Computed values

gas-phase oxidative addition Ru(C2H5)Cp(CO) + CH4 → RuH(C2H5)(CH3)Cp(CO)
functional: PBE0-D3(BJ)//ωB97X-D3(BJ)
remark: the same calculation in ωB97M-V missed its lab check on transition metals' reaction enthalpies
Δ_rH(298 K): 61.4 kJ mol⁻¹

one iridium atom on free-standing monolayer 1H-MoS2 with oxygen in place of one sulfur of the upper face
functional: rev-vdW-DF2 on r²SCAN+rVV10 geometries
remark: the same calculation in r2SCAN+rVV10 missed its lab check; a lower state that displaces an atom of the sheet isn't counted
binding energy at the global-minimum site with respect to the free atom, positive if bound: 3.47 eV
lowest-energy-site energy with respect to an adatom on the pristine monolayer: -0.01 eV

Cu⁺ + PF3⁻ ion-pair channel in electron collisions with gas-phase Cu(PF3)
functional: ωB97M-V//ωB97X-D3(BJ)
remark: not checked against measurements
E_th (thermochemical, 0 K): 8.31 eV

reaction Si2H6* → 2 SiH3* on Si-terminated C54-TiSi2(111) precovered with 4.4 CH3CH(CH3)O per nm², cell cross-section 1.36 nm^2
functional: harmonic transition-state theory on r²SCAN+rVV10//rev-vdW-DF2
remark: the same calculation in rev-vdW-DF2 missed its lab check on clean surfaces' barriers; the surface itself rearranges; the layer rearranges into a lower form than its reference; an adsorbed state may be short-lived; the layer has a lower arrangement that the search missed; counts from the reactant's rearranged layer; the top may be too high, as its layer is in a higher form than the reactant's; the search may have missed a lower arrangement of the layer; only an estimate, as no saddle converged
decadic logarithm of the forward rate coefficient in s⁻¹ at 200 °C: -2.8
decadic logarithm of the forward rate coefficient in s⁻¹ at 300 °C: -0.8
decadic logarithm of the forward rate coefficient in s⁻¹ at 400 °C: 0.6